Calculated properties

Crystal & Case & Theory & Remark & Absolute difference in E_vac between the top and bottom surfaces [eV] \\
\hline
M-phase (P21/c) ZrO2 (001) film with 6 layers of metal ions and vacuum on both sides & double-sided H2O adsorption, 3 per side per 27 Å² cell & PBEsol on r2SCAN+rVV10 geometries & not checked against measurements; sensitive to the arrangement of H & 0.00 \\